Q: What does r2SCAN-D4/SMD//B3LYP-D4 give for Si-N bond scission by aqueous H₃PO₄ in Si(NH₂)₃-NH₂ (a model cluster for Si3N4) (etchant at 1 mol/L, no additional explicit waters, associative path) (remark: this method missed its lab check; the change with temperature is unreliable; ωB97M-V's Si-N barriers are far below those from measured etch rates)?
A: The per-bond log10 TST rate (rate in s⁻¹) for 1 M etchant at T = 80 °C is 7.7 and the per-bond log10 TST rate (rate in s⁻¹) for 1 M etchant at T = 160 °C is 9.1.

Task: estimate the rev-vdW-DF2 result for an ordered monolayer of the phosphonic acid C6H7O3P (R-PO(OH)2 → RPO3H* + H*, R = phenyl, H* on a surface anion) on bare rutile SnO2(110) (remark: not checked against measurements; sensitive to the slab's thickness; a small difference, which magnifies errors; at one density or more, not every molecule is bonded to the surface; at one density or more, protons moved, so the layer isn't quite the equation's product; at one density or more, a proton has passed between the heads, so the equation gives their average form).
Answer: differential reaction energy per molecule from 3.11 to 4.66 molecules/nm² (negative = favorable) -1.2 eV

Task: estimate the HSE06 on r2SCAN+rVV10 geometries result for P42/nmc tetragonal Hf₀.₅Zr₀.₅O₂ containing 6.25% yttrium and 6.25% tantalum on the metal sites (epitaxial constraint: polar phase (001), biaxial strain -2%, orientation of lowest energy for this phase, 1 SQS, Hf₁₄Zr₁₄Y₂Ta₂O₆₄) (remark: not checked against measurements).
Answer: ΔE_HOMO relative to the polar Pca2_1 film, aligned at the anions -0.09 eV and conduction band minimum relative to that of the polar Pca21 film (aligned at the anions) 0.01 eV

Task: estimate the HSE06 on r2SCAN geometries result for an O vacancy holding one H (charge 0; as H on metal; the missing O was bonded to 2 Ga and 1 Zn; nearest metals Ga at 1.9 Å, Ga at 2.1 Å, Zn at 2.5 Å, Zn at 2.8 Å and Zn at 2.8 Å) in a-Ga-Zn-O (cation ratio Ga:Zn = 1:5) (remark: not checked against measurements; a learned potential made the glass; it may ionize in a larger cell; this form is never the stable one in HSE06).
Answer: standard deviation of the complete electron paramagnetic resonance line shape from hyperfine coupling to indium, gallium and hydrogen nuclei 0.4 mT, square root of the second central moment of the full EPR spectrum due to In, Ga and H hyperfine interactions without the nucleus contributing most 0.3 mT and PR_spin (fraction of cell, ≈150 atoms) 0.044

Task: estimate the harmonic transition-state theory on RPBE//rev-vdW-DF2 result for the reaction Co(CH2CHCH2)(CO)3* → Co(CH2CHCH2)(CO)2* + CO* on Co/Si-terminated CoSi(100) precovered with 6.4 Cl per nm² (1.56 nm² cell) (remark: the barrier may be too high, as the path starts above the reactants' lowest state; the saddle has no imaginary mode on a rigid slab; the surface itself rearranges; the layer rearranges into a higher form than its reference, and a lower one may exist; may be too fast, as any rise to the separated fragments isn't counted).
Answer: decadic logarithm of the reactive sticking coefficient at 300 °C in the absence of blocking by the layer -37.3

Task: estimate the rev-vdW-DF2 result for dissociation of adsorbed SiH₃CH₃ into SiH₂CH₃* and H* on Si-terminated MoSi₂(112) (tetragonal phase) bearing 1.8 C₆H₆ per nm² (cell cross-section 1.65 nm^2) (remark: not checked against measurements; an adsorbed state may be short-lived).
Answer: reaction energy relative to isolated adsorbed species, without coadsorbate interactions -0.64 eV

Q: What does DD-PBE0 on HSE06 geometries give for the Zn interstitial in zinc-blende GeSi (an ordered alloy, charge +1, spin 1/2, about Td symmetry, nucleus: Ge with 4 Si at 2.40 to 2.47 Å and 1 Zn at 2.83 Å, 2.83 Å from the atom with the most spin, mean of 6 alike) (remark: the isotropic part lacks core polarization)?
A: The ⁷³Ge isotropic HF parameter a is -12.6 MHz and the ⁷³Ge anisotropic hf coupling A_aniso (A∥ = A_iso + 2A_aniso) is -0.38 MHz.

Task: estimate the rev-vdW-DF2 result for subsurface interstitial B under the N-terminated ε-TaN(101̄1) surface (1.2 B/nm², most stable site at depth ≤ 2.15 Å) (remark: metastable, as a structure with a displaced host atom lies over 1 eV lower).
Answer: greatest distance moved by a host atom 1.19 Å and energy penalty for host lattice deformation 3.34 eV

Q: What does DFT (PBEsol) give for the band of the antisymmetric deformation of CH3 bonded to N (4 modes per cell) at the reacting site after the step N-Hf(NH2)(NMe2)2* + NH3 → N-Hf(NH2)2(NMe2)* + HNMe2 (earlier: Hf(NMe2)4 binds at N-H and loses NMe2 as HNMe2, then NH3 replaces the grafted group's NMe2 with NH2, releasing HNMe2) on β-Si₃N₄(0001) functionalized with NH₂ at 6.0/nm² and NH at 6.0/nm² (supercell cross-section 1.5 nm²) (remark: not checked against measurements; another conformer than in r2SCAN+rVV10; the product may have lower forms; rough, from few k-points)?
A: The infrared intensity per cell, sum of the two in-plane polarizations is 18 km/mol.

Task: estimate the RPBE-D3//r2SCAN+rVV10 result for Si₂Cl₆ on fluorinated rutile TiO₂(110) (5.2 terminal F and 5.2 bridging F per nm²) (coverage 0.87 per nm², reacted: split into 2 × SiFCl3 (with F from the surface, unbound), 1 Si-Si bond opened) (remark: not checked against measurements; electrons probably enter the slab's conduction band, so it's sensitive to the cell and method; depends on the slab's thickness; the surface is metastable, as it has a lower form; other products may be lower).
Answer: ΔE_ads, reactive, from the gas phase (exothermic < 0) -2.55 eV

Task: estimate the DLPNO-CCSD(T)/CBS//B3LYP-D4 plus ωB97M-V/SMD solvation with no outer waters and a literature proton hydration energy result for the aqueous equilibrium [Ta(C2O4)(OH)4]⁻ ⇌ [TaO(C2O4)(OH)3]²⁻ + H⁺ (ligand, in any protonation state: oxalate) (remark: the same calculation in ωB97M-V/SMD missed its lab check; the method's mean absolute error on like measurements is 4.4 log units).
Answer: −log₁₀ K_a (T = 25 °C) 5.2

Task: estimate the HSE06 on r2SCAN geometries result for a Ga atom (bonded to 4 O; 3.32 Å from the defect) at an O vacancy (charge +2; the missing O was bonded to 2 Ga and 1 Zn; nearest metals Zn at 1.6 Å, Ga at 2.2 Å, Ga at 2.6 Å, Zn at 3.2 Å and Ga at 3.3 Å) in amorphous Ga-Zn oxide (Ga:Zn = 1:1) (remark: such values missed their lab check; a learned potential made the glass; includes a lasting rearrangement of the glass).
Answer: C_Q (e²qQ/h) of ⁷¹Ga -15.6 MHz

Q: What does r2SCAN on HSE06 geometries give for the complex formed by a substitutional B impurity at the Ga site and the H interstitial in cubic AsGa (charge 0, spin 1/2, about C3v symmetry, nucleus: Ga with 4 As at 2.45 Å, 6.59 Å from the atom with the most spin, mean of 3 alike)?
A: The spin density integrated over the atom's Voronoi cell is 0.006 electrons.

Task: estimate the PBEsol ΔSCF on r2SCAN+rVV10 geometries result for a C atom (in C6H14O2Ti; bonded to 3 H and C; 2.4 Å above the adsorbate-free surface's top heavy atom; one of 2 alike) of the adsorbed product of the step O-H* + O-Ti(OiPr)3* → (O)2Ti(OiPr)2* + iPrOH (earlier: Ti(OiPr)4 binds at O-H and loses OiPr as iPrOH) on hydroxyl-covered monoclinic HfO₂(1̄11) with OH densities of 2.3 nm⁻² (terminal) and 2.3 nm⁻² (bridging) (adsorbed at an areal density of 0.76/nm²) (remark: not checked against measurements; the product may have lower forms).
Answer: core-level C 1s binding-energy shift (relative to C bonded to 3 H and C in gaseous Ti(OiPr)4) -0.77 eV

Q: What does optB88-vdW//rev-vdW-DF2 give for the reaction CH2NH2* → CH2* + NH2* on Pt(111) (remark: not checked against measurements)?
A: The reaction energy relative to isolated adsorbed species, without coadsorbate interactions is 0.60 eV.

Q: What does DD-r2SCAN give for the complex formed by a substitutional Hf impurity at the La site and a substitutional Zr impurity at the La site in A-type La₂O₃ (lowest-energy structure taken separately for each charge) (remark: not checked against measurements)?
A: The relaxation volume in charge state 0 is -6.4 Å^3, the slope of the defect formation energy versus biaxial strain in the (001) plane (tensile positive) for charge state 0 is 220 meV/%, the strain derivative of the defect formation energy for uniaxial stress along [100] (tensile strain positive), charge state 0, minimum over defect orientations is -47 meV/% and the strain derivative of the defect formation energy for uniaxial stress along [100] (tensile strain positive), charge state 0, maximum over defect orientations is 88 meV/%.

Q: What does RPBE at r2SCAN's lattice give for the complex formed by a substitutional N impurity at the O site and the H interstitial in alpha-quartz GeO₂ [P3₁21, #152] (charge 0, C1 symmetry, local vibrational mode: the highest of 3, mainly a stretch of N-H)?
A: The harmonic vibrational wavenumber is 3353 cm⁻¹.

Task: estimate the HSE06 (relaxed in HSE06) result for the F_O defect in a-In-Ga-Zn-O with a cation ratio of In:Ga:Zn = 4:2:3 (at an O site with original In–O bond lengths of 2.05, 2.10 and 2.11 Å) (remark: a learned potential made the glass; not checked against measurements; one site in one model).
Answer: Fermi level, counted upwards from the conduction band minimum, at which the ion takes two electrons and parts into a neutral O vacancy and a distant ion (charge +1) 0.48 eV

Task: estimate the DD-PBE0 on HSE06 geometries result for the complex formed by a substitutional Ag impurity at the Zn site and a substitutional N impurity at the O site in wurtzite OZn [P6₃mc, #186] (charge 0, spin 1, about C1 symmetry, nucleus: Ag with 1 N at 2.02 Å and 3 O at 2.15 to 2.25 Å, part of the defect, 2.02 Å from the atom with the most spin) (remark: transition-metal guests' couplings missed their lab check; the ground state is unsure; rough, as it's sensitive to the k-mesh; the orbital term is left out, and may be large).
Answer: anisotropic ¹⁰⁷Ag hyperfine constant b (A_∥ = a + 2b) -18.2 MHz

Q: What does PBE0-D3(BJ)//ωB97X-D3(BJ) give for the gas-phase dissociation LaCl2(OEt) → LaCl(OEt) + Cl (remark: not checked against measurements)?
A: The bond dissociation energy at 0 K is 5.21 eV.

Task: estimate the DFT (PBEsol) result for the C atom at the Σ3 twist boundary on the (110) plane of bcc W (areal solute density 1/0.85 nm⁻²) (remark: the same calculation in r2SCAN missed its lab check).
Answer: E_seg at the most stable segregation site, relative to an interstitial site in bulk W (negative if bound) -1.57 eV

Task: estimate the harmonic transition-state theory on RPBE//rev-vdW-DF2 result for Rh(hfac)(CO)₂(ads) → Rh(CF₃C(O)CC(CF₃)O)(CO)₂(ads) + H(ads) on Rh(111) bearing 10.2 Si atoms per square nanometre (1.57 nm² cell, hfac: hexafluoroacetylacetonate) (remark: the barrier may be too high, as the path starts above the reactants' lowest state; the surface itself rearranges; may be too fast, as any rise to the separated fragments isn't counted).
Answer: reactive sticking coefficient at 300 °C (log10) -2.1

Task: estimate the DFT (PBEsol) result for a single N adatom on Hf(0001).
Answer: shortest distance to an Hf atom at the transition state of the lowest-barrier hop 2.00 Å, height above the topmost atom of the clean surface at the saddle point of the lowest-barrier hop 0.60 Å and unsigned Hirshfeld spin moment of the adatom in the transition state for the easiest hop 0.00 μ_B

Q: What does r2SCAN+rVV10 give for polar orthorhombic (Pca21) Hf0.75Zr0.25O2 with Mg on 6.25% of the cation sites and compensating vacancies on 3.12% of the O sites (stress-free, one quasi-random Hf23Zr7Mg2O62 cell, uniform polarization reversal with oxygen crossing the cation planes, through Pbcm) (remark: not checked against measurements)?
A: The polarisation switching barrier is 160.1 meV per formula unit, the relative energy of the reversed state (initial state = 0, dopants not redistributed) is 13.9 meV per formula unit and the spontaneous polarization P_s (half the switched charge along c) is 69.3 μC/cm².